Calculations on KPbHS$_{2}$ in R3m with r2SCAN+rVV10 yield an atomic volume of 24 Å3/atom.